formula	symmetry	functional	remark	result
MnMgBi₂O₆	R3	r2SCAN+U and HSE06	-	optical dielectric constant 6.03; lattice contribution to the permittivity ε_latt 33.9; optical refractive index 2.46; refractive index anisotropy (Δn) 0.063; below-bandgap Fresnel reflectance 0.177; electronic dipole polarizability 17.9 Å³ per formula unit
WSc₂BiO₈	Cmmm	DFT (r2SCAN)	has imaginary modes; may be too low, without LO-TO splitting	maximum phonon frequency 840 cm⁻¹
ordered Hf₀.₅Zr₀.₅O₂	I4₁md	DFT (r2SCAN)	-	nearest-neighbour Hf–O distance 2.06 angstrom; nearest-neighbour Zr–O distance 2.07 angstrom
digallium pentatelluride	Cmc2₁	r2SCAN and r2SCAN+rVV10	signs depend on the cell's orientation	optical-phonon contribution to the Pockels tensor element r33 1.58 pm/V; optical-phonon contribution to the Pockels tensor element r13 0.21 pm/V; optical-phonon contribution to the Pockels tensor element r51 -2.07 pm/V; optical-phonon contribution to the Pockels tensor element r42 0.51 pm/V; optical-phonon contribution to the Pockels tensor element r23 0.09 pm/V
SrV₃B₄O₁₂	P1	PBEsol+U	signs depend on the cell's orientation	piezoelectric coefficient e21 -0.13 C/m²; piezoelectric coefficient e22 0.29 C/m²; piezoelectric coefficient e23 -0.13 C/m²; piezoelectric coefficient e24 -0.17 C/m²; piezoelectric coefficient e25 0.16 C/m²; piezoelectric coefficient e26 0.06 C/m²
YB	R-3m	DFT (r2SCAN)	-	temperature coefficient of resistivity at 300 K 0.40 % per K; volume resistivity at 77 K 5.6 micro-ohm cm; resistivity of a 8 nm nanowire along the most favorable of the three axes at 300 K 47 micro-ohm cm; electronic mean free path λ at T = 300 K weighted by contribution to the current 3.1 nm; Drude scattering time τ at 300 K 6.6 fs; electron thermal conductivity ke at 300 K (WF law) 17 W m-1 K-1
antifluorite dipotassium hexachloroplatinate	Fm-3m	r2SCAN+rVV10	has imaginary modes	frequency of the most unstable phonon mode -15 cm⁻¹; maximum phonon frequency 353 cm⁻¹
Cu3GaAl2Se6	C2	r2SCAN with spin–orbit coupling	The undoped crystal's own electrons and holes change the coefficient by 10 μV/K or more up to 10¹⁸ per cm³ at 900 K, and the second set's often at heavier doping and lower temperature too. Those values hang on the gap, and on giving electrons and holes the same relaxation time. r2SCAN usually makes a gap too narrow. HSE06 gives these bands a gap of 1.87 eV	undoped electrical conductivity over relaxation time along the best-conducting direction at 600 K 9.6e-05 ×10¹⁸ per Ω m s; undoped electrical conductivity over relaxation time along the best-conducting direction at 900 K 0.0070 ×10¹⁸ per Ω m s; second-largest eigenvalue of the σ/τ tensor at zero doping and 600 K 9.3e-05 ×10¹⁸ per Ω m s; second-largest eigenvalue of the σ/τ tensor at zero doping and 900 K 0.0070 ×10¹⁸ per Ω m s; smallest principal value of intrinsic σ/τ at 600 K 8.7e-05 ×10¹⁸ per Ω m s; smallest principal value of intrinsic σ/τ at 900 K 0.0063 ×10¹⁸ per Ω m s